DFT results

We ran r2SCAN on a silicon-on-antimony substitution in Y2Sb (I4/mmm) (1 in 10) and found that its density of states N(E) averaged over approximately EF ± 0.4 eV is 1.006 states/eV per atom.